Calculations on Ba4La4Cu4Ti4O23 (P4/mmm) with r2SCAN+U yield a D_calc of 6.48 g cm⁻³ and an electronic DOS g(EF) of 0.045 per eV per atom.
Calculations on ThC (thorium monocarbide) (No. 194) with r2SCAN yield a D_calc of 10.58 g cm⁻³, an energy above the lowest-energy combination of other phases of 115 meV/atom, a cohesive energy per atom of 7.08 eV/atom and an electronic DOS g(EF) of 0.42 per eV per atom. When ThC (Fm-3m) is measured, the cohesive energy is 1435 kJ/mol, or 7.436 eV per atom (heats of formation). When ThC (fcc, Fm-3m) is measured, the density is 10.65 g/cm³.
With PBEsol, we obtain for HfN (P63/mmc) a D_calc of 14.00 g cm⁻³, an energy above the lowest-energy combination of other phases of 43 meV/atom and an electronic DOS g(EF) of 0.23 per eV per atom. When HfN (Fm-3m) is measured, the density is 13840 kg/m³.
Calculations on BiBa4LiTe3 (No. 59) with r2SCAN+rVV10 yield a D_calc of 5.28 g cm⁻³, an energy above the lowest-energy combination of other phases of 33 meV/atom and a cohesive energy per atom of 3.99 eV/atom.
Calculations on CdSr2BaKAsS3 (No. 6) with r2SCAN yield a D_calc of 3.93 g cm⁻³ and a cohesive energy per atom of 3.90 eV/atom.
Calculations on AsPO5 (C2/c) with r2SCAN+rVV10 yield a D_calc of 4.20 g cm⁻³, an energy above the lowest-energy combination of other phases of 8 meV/atom and a cohesive energy per atom of 4.74 eV/atom.
With r2SCAN+rVV10, we obtain for Y7As3Se6 (No. 12) a D_calc of 5.04 g cm⁻³, an energy above the lowest-energy combination of other phases of 42 meV/atom and a cohesive energy per atom of 5.50 eV/atom.
Calculations on C15 Bi2Rb with r2SCAN+rVV10 yield a D_calc of 7.67 g cm⁻³, an energy above the lowest-energy combination of other phases of -54 meV/atom, a cohesive energy per atom of 2.35 eV/atom and an electronic DOS g(EF) of 0.40 per eV per atom.
Calculations on Bi2Mg3O10H4 (No. 8) with r2SCAN+rVV10 yield a D_calc of 5.31 g cm⁻³, an energy above the lowest-energy combination of other phases of 68 meV/atom and a cohesive energy per atom of 4.18 eV/atom.
With r2SCAN, we obtain for AlBa2KO4 (No. 198) a D_calc of 4.75 g cm⁻³, an energy above the lowest-energy combination of other phases of 31 meV/atom and a cohesive energy per atom of 5.24 eV/atom.
Calculations on GaCuPd2 (No. 123) with r2SCAN yield a D_calc of 10.45 g cm⁻³, an energy above the lowest-energy combination of other phases of 17 meV/atom, a cohesive energy per atom of 4.21 eV/atom and an electronic DOS g(EF) of 0.18 per eV per atom.
With r2SCAN, we obtain for Sc2PS (No. 166) a D_calc of 3.47 g cm⁻³, an energy above the lowest-energy combination of other phases of -4 meV/atom, a cohesive energy per atom of 5.56 eV/atom and an electronic DOS g(EF) of 0.37 per eV per atom.
Calculations on AcRu2Ge2 (P4/nmm) with r2SCAN yield a D_calc of 9.81 g cm⁻³, an energy above the lowest-energy combination of other phases of 157 meV/atom, a cohesive energy per atom of 5.32 eV/atom and an electronic DOS g(EF) of 0.57 per eV per atom.
Calculations on B4Se3S3 (P-62c) with optB86b-vdW yield a D_calc of 2.73 g cm⁻³ and an energy above the lowest-energy combination of other phases of 110 meV/atom.
Calculations on BiIn27As26 (No. 216) with HSEsol yield a D_calc of 5.79 g cm⁻³ and an energy above the lowest-energy combination of other phases of 6 meV/atom.
Calculations on HfSc16Si15O56 (No. 166) with r2SCAN yield a D_calc of 4.50 g cm⁻³, an energy above the lowest-energy combination of other phases of 91 meV/atom and a cohesive energy per atom of 6.78 eV/atom.
With r2SCAN, we obtain for Ga2RuCoLu2 (No. 26) a D_calc of 10.21 g cm⁻³, an energy above the lowest-energy combination of other phases of 30 meV/atom, a cohesive energy per atom of 4.76 eV/atom and an electronic DOS g(EF) of 0.70 per eV per atom.
Calculations on Y7HfGeW7O32 (No. 1) with r2SCAN+U yield a D_calc of 7.36 g cm⁻³.
Calculations on Mg2S2Cl3 (No. 5) with r2SCAN yield a D_calc of 2.01 g cm⁻³ and a cohesive energy per atom of 3.44 eV/atom.
With r2SCAN, we obtain for InPO4 (indium(III) phosphate) (No. 31) a D_calc of 5.05 g cm⁻³ and a cohesive energy per atom of 5.08 eV/atom. Measurements on InPO4 (orthorhombic, Cmcm) find a density of 4.9 g/cm³ (298 K).
Calculations on PbNb4Sc4C6 (No. 10) with r2SCAN yield a D_calc of 6.14 g cm⁻³, an energy above the lowest-energy combination of other phases of 78 meV/atom, a cohesive energy per atom of 6.70 eV/atom and an electronic DOS g(EF) of 0.25 per eV per atom.
Calculations on MgZr2TiC2N2 (R-3m) with r2SCAN yield a D_calc of 5.51 g cm⁻³, an energy above the lowest-energy combination of other phases of 69 meV/atom, a cohesive energy per atom of 6.56 eV/atom and an electronic DOS g(EF) of 0.11 per eV per atom.
With r2SCAN+rVV10, we obtain for Zn3SrO4 (No. 13) a D_calc of 5.36 g cm⁻³ and a cohesive energy per atom of 4.23 eV/atom.
With r2SCAN, we obtain for Rh3La4 (No. 220) a D_calc of 7.90 g cm⁻³, a cohesive energy per atom of 5.31 eV/atom and an electronic DOS g(EF) of 0.73 per eV per atom.